Formula & Case & Functional & Remark & Energy of the molecule beside the bond before it reacts (relative to the free gas and the empty glass) [eV] \\
\hline
hydrogenated amorphous silicon carbon nitride (SiCN:H) with 39 at.% H (model composition Si$_{36}$N$_{22}$C$_{28}$H$_{54}$) & reaction Si-C + HBr → Si-Br + H-C of one molecule with one Si-C bond, 1.92 Å bond selected for a low-energy activated complex, first shell of 2 N and 2 C for the attacked Si, 1 H and 3 Si for the leaving C, Si–C–neighbor angles 93°, 102°, 146° & PBE0-D3(BJ) on r2SCAN+rVV10 geometries & not checked against measurements; the glass is a bond-switching model & -0.55 \\